Calculated properties

r2SCAN+rVV10 gives PbZn8Sn3O16 in P2 a B_0 of 164 GPa.